With PBE0-D3(BJ)/SMD//B3LYP-D4, we obtain for water-induced Ga–P bond scission in aqueous Ga(OH)2(H2O)-PH2 (a molecular model of GaP) (hydrolytic cleavage in neat water with 6 additional explicit waters) (remark: this method missed its lab check; includes the metal's uptake of water; the metal may hold too few waters) a Gibbs energy of the intermediate relative to the separated reactants (with the bond whole and no new group other than water on the metal, 25 °C) of -3.0 kJ/mol.